First-principles data

CdMgS4Zn2 (space group Pm), ε_biax = -1.5% in the (001) plane
functional: HSE06@PBE
calculated band gap: 2.93 eV

galena (lead sulphide) (space group Fm-3m), uniaxial strain ε = +2.4% along [001]
functional: PET-OMat-S (machine-learned potential)
lowest optical phonon at the zone centre (negative if imaginary): -55.03 cm⁻¹